We ran DD-RSH-CAM on Sn_Sb in Al8SbAs7 (space group F-43m) (chemically ordered alloy) and found that its nearest-neighbour Sn–Al distance, charge state +1 is 2.59 Å, its Sn dopant offset from the lattice site at q = +1 is 0.09 Å, its nearest-neighbour Sn–Al distance, charge state 0 is 2.57 Å, its Sn dopant offset from the lattice site at q = 0 is 0.08 Å, its nearest-neighbour Sn–Al distance, charge state -1 is 2.55 Å and its Sn dopant offset from the lattice site at q = -1 is 0.01 Å.